Computed values

the gas-phase dissociative ionization e⁻ + Ru(allyl)(cod) → Ru(cod)⁺ + allyl + 2 e⁻, cod: 1,5-cyclooctadiene by PBE0-D3(BJ)//ωB97X-D3(BJ) (remark: not checked against measurements) → reaction threshold energy from thermochemistry at 0 K 8.79 eV
isolated TiO₂(101) slab of 4 cation layers cleaved from bulk anatase (I41/amd), 2×1 cell, with 2 HF taken up on each face per 39 Å² cell by r2SCAN+rVV10 (remark: not checked against measurements; sensitive to the arrangement of H; the k-mesh can miss a band edge) → electron affinity from the bulk CBM, averaged over both surfaces 5.30 eV
3C-SiC (space group F-43m), Sc on Si's site, charge -1, no free-carrier scattering, 1e20 defects/cm³ by r2SCAN + T-matrix and Boltzmann transport (remark: this method missed its lab check on dopants that give free carriers; the defect's scattering is probably a little low; may not be converged in the phonon mesh) → reduction in lattice thermal conductivity at room temperature 49 %, added lattice thermal resistivity Δ(1/κL) at room temperature 1.9 m K/kW
α-As₂Se₃, zirconium on the arsenic site, on the 4e site with 3 Se neighbours at a mean 2.42 Å by DD-RSH-CAM (remark: this charge state isn't settled) → r_min(Zr–Se), charge state q = +1 2.57 Å, off-centre displacement of the Zr atom at charge +1 0.73 Å, r_min(Zr–Se), charge state q = 0 2.61 Å, off-centre displacement of the Zr atom at charge 0 0.78 Å, r_min(Zr–Se), charge state q = -1 2.62 Å, off-centre displacement of the Zr atom at charge -1 0.74 Å
gaseous CaH⁻, anion of: calcium monohydride by ωB97M-V//ωB97X-D3(BJ) → multiplicity of the most stable spin state 1
bare NiSi(010), in the setting Pnma, whose b is the shortest axis, Si atom (in H7NSi3; bonded to 2 H and N, and to Si and Ni of the surface) of reacted trisilylamine (split into H7NSi3 (on Ni and Si), H (on Si) and H (on Ni)), coverage 0.89 per nm² by RPBE ΔSCF on r2SCAN+rVV10 geometries (remark: not checked against measurements; the thin slab distorts; the surface is metastable, as it has a lower form; other products may be lower) → Si 2p3/2 binding energy plus the adsorbate-free surface's work function, minus the 2p3/2 binding energy of Si bonded to 3 H and N in gaseous SiH₃(NSi₂H₆) -1.90 eV
dissociative ionization of gaseous Sn(SiH₃) by electron impact yielding Sn⁺ + SiH₃ + 2 e⁻ by PBE0-D3(BJ)//ωB97X-D3(BJ) (remark: not checked against measurements) → reaction threshold energy from thermochemistry at 0 K 9.32 eV
fluorinated monoclinic HfO2(-111), with 18.3 F per nm², one impact of a neutral 15 eV Ar atom, incident along the normal, aimed at a point 0.1 Å from the middle of the widest gap between the top atoms, on a line that passes 1.73 Å from F 1.0 Å above the top and 1.85 Å from F 0.3 Å above the top, slab at 0 K by r2SCAN molecular dynamics (remark: the total energy wasn't well conserved; one trajectory, not a mean) → kinetic energy of the remaining atoms at the end of the simulation (168 fs) 4.51 eV, ΔE_pot at end of run (168 fs) 4.70 eV, energy extracted by the damping forces emulating the rest of the solid over the whole 168 fs run 0.86 eV